Calculated properties

Within r2SCAN meta-GGA, LaMg2InSn (Cmcm) is found to have a R at λ = 450 nm of 59 %, a R at λ = 550 nm of 63 %, a R at λ = 633 nm of 65 % and a R at λ = 650 nm of 65 %.
SrAg6In4 (P-6) was studied in r2SCAN meta-GGA, where its L* equals 85, its CIELAB a* (+ red, − green) equals 8, its b* equals 2 and its C* (CIELAB color) equals 8.
NaErSe2 (R-3m) was studied in r2SCAN meta-GGA, where its mean atoms-in-molecules (AIM) basin volume for Na equals 9.6 Å³, its mean atoms-in-molecules (AIM) basin volume for Er equals 15.5 Å³ and its mean atoms-in-molecules (AIM) basin volume for Se equals 37.5 Å³.
TiRuPtZn (F-43m) was studied in r2SCAN meta-GGA, where its mean atomic volume equals 14 Å³/atom.
Within r2SCAN meta-GGA, TaNb14Ge (P4/mmm) is found to have an ε2^inter(0.5 eV) of 93, an ε2^inter(0.75 eV) of 65, an ε2^inter(1 eV) of 52, an ε2^inter(1.25 eV) of 35, an ε2^inter(1.5 eV) of 28 and an ε2^inter(2 eV) of 20.
Sr6IrAg (P-31c) was studied in r2SCAN meta-GGA, where its B0 equals 17 GPa.
Sc5Ru (C2/m) was studied in r2SCAN meta-GGA, where its mean atoms-in-molecules (AIM) basin volume for Sc equals 19.5 Å³ and its mean atoms-in-molecules (AIM) basin volume for Ru equals 36.0 Å³.
SmPN3 (C2/c) was studied in r2SCAN shifted to the HSE06 gap, where its refractive index in the long-wavelength limit equals 2.32, its electronic dielectric constant equals 5.38, its optical constant n at 589 nm equals 2.43, its Δn(λ → ∞) equals 0.056, its 589 nm birefringence equals 0.113 and its optical absorption edge at 1 μm⁻¹ (direct transitions only) equals 2.57 eV.